We ran DFT-r2SCAN on a (001) slab of AlTaO4 (aluminum orthotantalate) (P2/c, no. 13) (4.9 Å thin film) and found that its mean nearest-neighbour distance is 1.830 Å, its distance between the top and bottom atomic planes of the slab is 4.032 Å and its shortest interatomic distance d_min is 1.811 Å. We ran DFT-PBEsol on the GaAl2P3 (11-20) surface (P3m1, no. 156) (9.7 Å thin film) and found that its mean nearest-neighbour distance is 2.340 Å, its distance between the top and bottom atomic planes of the slab is 8.111 Å and its shortest interatomic distance d_min is 2.313 Å. We ran DFT-PBE on the rutile-type silicon(IV) oxide (001) surface (6.7 Å thin film) and found that its mean nearest-neighbour distance is 1.718 Å, its distance between the top and bottom atomic planes of the slab is 5.652 Å and its shortest interatomic distance d_min is 1.669 Å. When the SrAlGe (11-20) surface (P-6m2, no. 187) (6.4 Å thin film) is calculated with DFT-r2SCAN, the mean nearest-neighbour distance is 2.737 Å, the distance between the top and bottom atomic planes of the slab is 4.572 Å and the shortest interatomic distance d_min is 2.437 Å. We ran DFT-PBEsol on the ordered Ga0.8Al0.2As (100) surface (I-4, no. 82) (18.0 Å thin film) and found that its mean nearest-neighbour distance is 2.477 Å, its distance between the top and bottom atomic planes of the slab is 16.90 Å and its shortest interatomic distance d_min is 2.437 Å. When the bcc columbium (111) surface (7.6 Å thin film) is calculated with DFT-PBEsol, the mean nearest-neighbour distance is 2.669 Å, the distance between the top and bottom atomic planes of the slab is 5.990 Å and the shortest interatomic distance d_min is 2.581 Å. We ran DFT-PBEsol on the 4H hexagonal metallic silver (0001) surface (16.3 Å thin film) and found that its mean nearest-neighbour distance is 2.856 Å, its distance between the top and bottom atomic planes of the slab is 13.97 Å and its shortest interatomic distance d_min is 2.855 Å. We ran DFT-PBE on the perovskite cadmium metastannate (001) surface (5.6 Å thin film) and found that its mean nearest-neighbour distance is 2.085 Å, its distance between the top and bottom atomic planes of the slab is 4.633 Å and its shortest interatomic distance d_min is 1.992 Å. When a (110) film of NaBi (about 7 Å thick ({100} on the underlying cubic axes), with Li for the outermost Na) is calculated with DFT-PBE, the mean nearest-neighbour distance is 3.355 Å, the z_max − z_min of the atomic positions is 4.713 Å and the shortest interatomic distance between a substituted site and the remainder of the film is 3.338 Å. We ran DFT-r2SCAN on the GaAl2Sb3 (11-20) surface (P3m1, no. 156) (4.3 Å thin film) and found that its mean nearest-neighbour distance is 2.613 Å, its distance between the top and bottom atomic planes of the slab is 2.746 Å and its shortest interatomic distance d_min is 2.604 Å. We ran DFT-PBEsol on the TiCd (100) surface (P4/nmm, no. 129) (10.0 Å thin film) and found that its mean nearest-neighbour distance is 2.762 Å, its distance between the top and bottom atomic planes of the slab is 8.793 Å and its shortest interatomic distance d_min is 2.626 Å. When a (110) slab of KF (potassium fluoride) (Fm-3m, no. 225) (11.3 Å thin film) is calculated with DFT-PBEsol, the mean nearest-neighbour distance is 2.570 Å, the distance between the top and bottom atomic planes of the slab is 9.220 Å and the shortest interatomic distance d_min is 2.543 Å. When the (11-20) surface of Ga2SbBi (R3m) (4.5 Å film) is calculated with DFT-PBE, the mean nearest-neighbour distance is 2.682 Å, the distance between the top and bottom atomic planes of the slab is 3.012 Å and the shortest interatomic distance d_min is 2.651 Å. We ran r²SCAN+D3(BJ) on an isolated sheet of In2Te5 (diindium pentatelluride) (Cmc21, no. 36) (2 ML) and found that its mean nearest-neighbour distance is 2.813 Å, its z_max − z_min of the atomic positions is 11.03 Å and its average layer spacing d_avg is 6.862 Å. We ran DFT-PBEsol on a film, in (001) orientation, of CoO (cobaltous oxide) (approx. thickness 12 Å, Mg instead of the outermost Co) and found that its mean nearest-neighbour distance is 2.049 Å, its z_max − z_min of the atomic positions is 10.51 Å and its shortest interatomic distance between a substituted site and the remainder of the film is 2.031 Å. We ran DFT-PBE on the YAl3N4 (010) surface (Cm, no. 8) (6.6 Å thin film) and found that its mean nearest-neighbour distance is 1.887 Å, its distance between the top and bottom atomic planes of the slab is 5.684 Å and its shortest interatomic distance d_min is 1.810 Å. We ran DFT-PBEsol on the HgMg2SeTe2 (100) surface (Imm2, no. 44) (6.7 Å thin film) and found that its mean nearest-neighbour distance is 2.669 Å, its distance between the top and bottom atomic planes of the slab is 4.887 Å and its shortest interatomic distance d_min is 2.542 Å. We ran DFT-PBEsol on the Ti2AgCu (110) surface (P4mm, no. 99) (6.7 Å thin film) and found that its mean nearest-neighbour distance is 2.606 Å, its distance between the top and bottom atomic planes of the slab is 4.530 Å and its shortest interatomic distance d_min is 2.490 Å. We ran DFT-PBEsol on the ordered Ba0.5Sr0.5Si2 (100) surface (I-4m2, no. 119) (9.0 Å thin film) and found that its mean nearest-neighbour distance is 2.612 Å, its distance between the top and bottom atomic planes of the slab is 7.067 Å and its shortest interatomic distance d_min is 2.317 Å. We ran DFT-r2SCAN on the BeCdHgSe3 (11-20) surface (P3m1, no. 156) (6.1 Å thin film) and found that its mean nearest-neighbour distance is 2.405 Å, its distance between the top and bottom atomic planes of the slab is 4.786 Å and its shortest interatomic distance d_min is 2.156 Å. We ran DFT-PBE on the (10-10) surface of h-MgO (P63/mmc) (9.1 Å film) and found that its mean nearest-neighbour distance is 2.000 Å, its distance between the top and bottom atomic planes of the slab is 7.060 Å and its shortest interatomic distance d_min is 1.976 Å. When the GaIn2PAs2 (100) surface (I-4m2, no. 119) (4.2 Å thin film) is calculated with DFT-PBE, the mean nearest-neighbour distance is 2.490 Å, the distance between the top and bottom atomic planes of the slab is 3.415 Å and the shortest interatomic distance d_min is 2.435 Å. We ran DFT-PBEsol on an isolated sheet of In8Te4SeS3 and found that its mean nearest-neighbour distance is 2.682 Å, its z_max − z_min of the atomic positions is 5.497 Å, its a-axis lattice constant is 8.161 Å, its average distance between Se and its 3 nearest neighbours is 2.678 Å and its average distance between S and its 3 nearest neighbours is 2.572 Å. We ran PBE+D3(BJ) on a sheet of Sn5S9Se (Cm) (2 layers) and found that its mean nearest-neighbour distance is 2.587 Å, its z_max − z_min of the atomic positions is 9.007 Å and its average layer spacing d_avg is 5.865 Å.